r²SCAN run on α-gallia in R-3c, copper interstitial (Cu_i), charge state +1 (remark: rough, as an atom is too loosely held to be harmonic) finished: stretching force constant between copper and each of its 6 nearest oxygen atoms = 3.1 eV/Å², stretching force constant between copper and each of its 2 nearest gallium atoms = 8.2 eV/Å²